[HSE06 hybrid DFT] ordered Ge0.25Si0.75 (P3m1), -2% (10-10) biaxial strain: calculated lowest direct bandgap = 1.043 eV
[DFT (PBEsol)] copper indium telluride (CuInTe2) (R3m), +0.8% (0001) biaxial strain: (0001) out-of-plane strain = -0.514 %